cubic RbAlH₄ (space group F4̄3m) by r2SCAN, static, by perturbation theory → powder average of the second-order non-linear coefficient d at zero frequency 1.27 pm/V, largest static nonlinear optical coefficient d for parallel polarisations 1.73 pm/V